DFT results

Calculations on B2H6 adsorbed on a-HfO$_{2}$ with an OH site density of 6.7 sites/nm² (1.19 nm² slab cell, gas phase at 10 Pa) with transition-state theory on HSE06-D3(BJ)//r2SCAN+rVV10 (remark: not checked against measurements; one patch of a glass that a learned potential made) yield a base-10 logarithm of the equilibrium fractional coverage of the intact adsorbate at 250 °C, without reactions of -5.5. With transition-state theory on optB88-vdW//r2SCAN+rVV10, we obtain for MoO2Cl2 adsorbed on a full inhibitor layer of ethanol (bound by EtOH → C2H5O* + ½ H2; 6.7 per nm²), less one molecule per cell, on bare W(110) (1.48 nm² cell, gas at 10 Pa) (remark: not checked against measurements; it binds more strongly between the inhibitors; the adsorbed precursor is ionized, so this holds only at about one per cell; the reference layer relaxed to a lower form; with estimated vibrations) a base-10 logarithm of the equilibrium fractional coverage of the intact adsorbate at 400 °C, without reactions of -6.9.